Compound	Symmetry	Case	Method	Result
LaCuSbO	P4/nmm	(100) surface, 6.1 Å film	PBE	WF 2.39 eV
sphalerite-type cadmium(II) selenide(110) slab	-	12.9 Å thick film	PET-OMat-S (machine-learned potential)	surface formation energy 0.26 J/m2